First-principles data

formula & space group & system & functional & remark & total magnetic moment per atom [μ_B/atom] \\
\hline
CsMoBr₆ & R-3m & - & HSE & - & 0.12 \\
Mn₂Hg₂S₃Te & Pmmm & - & DFT-LDA & not the ground state & 1.21 \\
CoNi₅ & P4/mmm & (001) biaxial strain, ε = +0.5% & optB86b-vdW & - & 0.77 \\
Co₁₀NiPtAl₄ & Imm2 & - & WC & - & 0.80 \\
Ca2MnBr6 & R-3 & - & HLE17 & - & 0.56 \\
Mn3PtNi2 & Pmma & - & rev-vdW-DF2+SOC & - & 2.12 \\
MoCoPt₂ & Pmm2 & moments aligned in the same direction & HISS & - & 0.62 \\
Pu₂SOCl₂ & P-4m2 & - & GGA-PBEsol & - & 1.67 \\
Rb₂FeF₅ & P4/mmm & uniaxial [001] strain of +3%, laterally clamped & r²SCAN & - & 0.00 \\
FePdNi & P-6m2 & - & GGA-PBEsol & - & 1.26 \\
CrMnCu6 & P4/mmm & - & TPSS & not the ground state & 1.02 \\
NbPt₂Ni & I4/mmm & in the unit cell of HfPt₂Ni & DFT-LDA & - & 0.00 \\
LaFe₄Al₈ & I4/mmm & - & r²SCAN+rVV10 & - & 0.57 \\
NpMn₂Ge₂ & I4/mmm & - & PBEsol+SOC & not the ground state & 1.35 \\
VWS₃Se & P3m1 & at p = 8 GPa & rVV10 & - & 0.12 \\
MoPd₂Ag & P4/mmm & at p = 16 GPa & r²SCAN & - & 0.78 \\
Ca3IrO6 & Fm-3m & - & GGA-PBEsol & - & 0.13 \\
Co₄Zn & I4/m & moments aligned in the same direction & rVV10 & - & 1.21 \\
MgFePd₆ & P4/mmm & (001) biaxial strain, ε = +1% & GGA-PBEsol & - & 0.51 \\
MnFe₂SiGe & P2/m & - & HSE & - & 1.73 \\
ordered VS₀.₅Se₁.₅ & Pmn2₁ & biaxially strained by +3% in the (001) plane, cell otherwise fixed & HSE & - & 0.38 \\
GdY₃Al₄O₁₂ & Pm & in the unit cell of GdY₃Sc₄O₁₂ & HSE & - & 0.35 \\
Ra₂LaOsO₆ & Fm-3m & (001) biaxial strain, ε = +2% & GGA-PBEsol & - & 0.29 \\
VMn₂Ge & P4/mmm & in the unit cell of VMn₂Si & TM & - & 0.25 \\
Fe₃CoPtNi & P4mm & - & GGA-PBEsol & - & 1.80 \\
Mg₂Fe₃In & R-3m & - & BLYP & - & 1.10 \\
ScTiFe₂ & P4/mmm & - & r²SCAN & doubtful & 0.57 \\
PuNi₃ & Pm-3m & - & r²SCAN-L & doubtful & 1.10 \\
Co₃AuNi₄ & Cm & - & optPBE-vdW & - & 0.92 \\
MnFe5CoGe & P2/m & +1% biaxial strain in the (100) plane & HSE & - & 2.50 \\
AcMnTeO₆ & P312 & - & HSE03 & - & 0.44 \\
KNp2Se6 & Immm & - & GGA-PBEsol & - & 0.70 \\